First-principles data

binary-encounter-Bethe (BEB) theory on Hartree-Fock orbitals with an ωB97M-V threshold predicts that gaseous Zr(NMe2)3 (name: tris(dimethylamido)zirconium) (remark: not checked against measurements; Hartree-Fock's electronic state may differ from DFT's) has a ⟨σ_ion v⟩ for Maxwellian electrons at kT_e = 2 eV of 2.6e-15 m³/s, a ⟨σ_ion v⟩ for Maxwellian electrons at kT_e = 3 eV of 1.1e-14 m³/s, a ⟨σ_ion v⟩ for Maxwellian electrons at kT_e = 5 eV of 4.9e-14 m³/s and a ⟨σ_ion v⟩ for Maxwellian electrons at kT_e = 10 eV of 2.1e-13 m³/s.
binary-encounter-Bethe (BEB) theory on Hartree-Fock orbitals with an ωB97M-V threshold predicts that gaseous Ga(SiCl3)Cl2 (name: dichloro(trichlorosilyl)gallium) (remark: not checked against measurements) has a ⟨σ_ion v⟩ for Maxwellian electrons at kT_e = 2 eV of 2.5e-16 m³/s, a ⟨σ_ion v⟩ for Maxwellian electrons at kT_e = 3 eV of 2.7e-15 m³/s, a ⟨σ_ion v⟩ for Maxwellian electrons at kT_e = 5 eV of 2.2e-14 m³/s and a ⟨σ_ion v⟩ for Maxwellian electrons at kT_e = 10 eV of 1.3e-13 m³/s.
binary-encounter-Bethe (BEB) theory on Hartree-Fock orbitals with an ωB97M-V threshold predicts that gaseous MoCl(CO) (name: carbonylchloromolybdenum) (remark: not checked against measurements; Hartree-Fock's electronic state may differ from DFT's) has a ⟨σ_ion v⟩ for Maxwellian electrons at kT_e = 2 eV of 4.4e-16 m³/s, a ⟨σ_ion v⟩ for Maxwellian electrons at kT_e = 3 eV of 3.1e-15 m³/s, a ⟨σ_ion v⟩ for Maxwellian electrons at kT_e = 5 eV of 1.8e-14 m³/s and a ⟨σ_ion v⟩ for Maxwellian electrons at kT_e = 10 eV of 8.3e-14 m³/s.
binary-encounter-Bethe (BEB) theory on Hartree-Fock orbitals with an ωB97M-V threshold gives gaseous SnHEt3 (name: triethylhydridotin) (remark: not checked against measurements) a ⟨σ_ion v⟩ for Maxwellian electrons at kT_e = 2 eV of 6.4e-16 m³/s, a ⟨σ_ion v⟩ for Maxwellian electrons at kT_e = 3 eV of 4.8e-15 m³/s, a ⟨σ_ion v⟩ for Maxwellian electrons at kT_e = 5 eV of 3e-14 m³/s and a ⟨σ_ion v⟩ for Maxwellian electrons at kT_e = 10 eV of 1.5e-13 m³/s.